DFT results

Mn₂HfCa₃O₉ (P3̄m1), on the lattice of Sr3HfMn2O9 / SCAN0 / net magnetization 0.00 μB/atom
NiRh₃ (P6₃/mmc), at 8 GPa / vdW-DF-cx / net magnetization 0.41 μB/atom